DFT results

formula; symmetry; case; theory; work of adhesion to Zn(0001) by PBEsol [J/m²]; wetting ratio with Zn(0001) by PBEsol
Ti3Si; P42/n; partner: Zn(0001); PBEsol; 3.08; 3.19